Simulation summary

| compound | symmetry | case | functional | CBM depth below vacuum [eV] |
|---|---|---|---|---|
| (010)-oriented orthorhombic CdHg2S2Se surface | No. 36 | 10.9 Å film | PBEsol+D3(BJ) | 4.54 |